Compound	Case	Theory	Remark	Result
bond-breaking step C2H2* → CHC* + H* on oxygen-precovered molybdenum (110), 10.7 O nm⁻²	supercell area of 1.12 nm²	rev-vdW-DF2	the layer has a lower arrangement that the search missed; the layer rearranges into a higher form than its reference, and a lower one may exist	d_TS(C-H), breaking bond 1.44 Å; absolute value of the transition-state imaginary frequency, frozen slab 984 cm-1; net adsorbate charge at the transition state from Bader analysis -1.14 e; ΔZPE‡ (forward) -0.18 eV
intrinsic stacking fault on (111) in a random diamond-cubic Si0.833Sn0.167 alloy	local composition same as the bulk alloy (unsegregated)	DFT-r2SCAN	-	increase in separation across the fault, along the fault normal 0.038 Å
12.5 cat.% Si-doped tetragonal ZrO2 (P42/nmc), dopants filling adjacent cation planes in turn normal to the polar-phase c axis	no applied stress or strain, modeled with a Zr28Si4O64 cell	DFT-r2SCAN	not checked against measurements	shortest lattice parameter of the pseudocubic cell 5.024 Å; median of the three pseudocubic lattice parameters 5.048 Å; longest pseudocubic lattice parameter 5.254 Å
amorphous oxide with a metal composition of In:Ga:Zn = 1:3:2	O atom (bonded to 1 In and 2 Ga; to 1 In, 2 Ga and 1 Zn without the defect; 1.55 Å from the defect) at an O vacancy (charge +2; the missing O was bonded to 2 In and 1 Ga; nearest metals Ga at 2.0 Å, Ga at 2.4 Å, In at 2.4 Å, In at 3.0 Å and Ga at 3.0 Å)	HSE06 on r2SCAN geometries	such values missed their lab check; a learned potential made the glass; includes a lasting rearrangement of the glass	oxygen-17 quadrupolar coupling C_Q 3.92 MHz